DFT results

At the r2SCAN+rVV10 level, WSiO5 in I4/m (remark: with most of the surface rearranged) shows a mean surface energy of the equilibrium morphology of 0.78 J m⁻², an area fraction of the dominant facet family in the Wulff shape of 39 %, a flatness of the Wulff polyhedron of 1, a particle elongation (Gibbs–Wulff construction) of 1.6, a sphericity of the equilibrium crystal shape of 0.89 and an E_f of a 5 nm nanoparticle of -2.463 eV per atom.